amorphous HfO2 with 6.7×10¹⁴ OH/cm², reaction O-H* + InCp → O-In* + CpH (InCp = (cyclopentadienyl)indium), 1.19 nm² cell, gas at 10 Pa by transition-state theory on optB88-vdW//r2SCAN+rVV10 (remark: r2SCAN+rVV10 missed its lab check on sticking probabilities; one patch of a glass that a learned potential made) => Arrhenius activation energy of the reaction from the adsorbed state at 250 °C 0.66 eV, log10[k(250 °C)/s⁻¹] for the adsorbed precursor state reacting 5.6, log10 of the reverse rate constant in s⁻¹ at 250 °C 7.8, decadic logarithm of the reaction probability per incident molecule at 250 °C -2.3
amorphous SiO2 with 4.1×10¹⁴ OH/cm², reaction O-H* + MoCl5 → O-MoCl4* + HCl at a full inhibitor layer of octylphosphonic acid (bound by OctPO3H2 + OH* → PC8H18O3* + H2O; 4.1 per nm²), less one molecule per cell,, 1.45 nm² cell, gas at 10 Pa by transition-state theory on rev-vdW-DF2//r2SCAN+rVV10 (remark: not checked against measurements; an unconfirmed saddle; one patch of a glass that a learned potential made; the reference layer relaxed to a lower form; the slab has a lower form; with estimated vibrations) => Arrhenius activation energy of the reaction from the adsorbed state at 400 °C 1.26 eV, log10[k(400 °C)/s⁻¹] for the adsorbed precursor state reacting 2.3, log10 of the reverse rate constant in s⁻¹ at 400 °C 2.1, decadic logarithm of the reaction probability per incident molecule at 400 °C -9.7
TiN(100) (clean surface), reaction [CHO2]* + Mo(CO)6 → [CHO2]Mo(CO)5* + CO at a full inhibitor layer of HCOOH (bound by HCOOH → CHO2* + ½ H2; 5.6 per nm²), less one molecule per cell,, 1.78 nm² cell, gas at 10 Pa by transition-state theory on optB88-vdW//r2SCAN+rVV10 (remark: not checked against measurements; from a constrained structure, not a true saddle; its electronic state is in doubt; with estimated vibrations) => Arrhenius activation energy of the reaction from the adsorbed state at 250 °C 1.65 eV, log10[k(250 °C)/s⁻¹] for the adsorbed precursor state reacting -2.8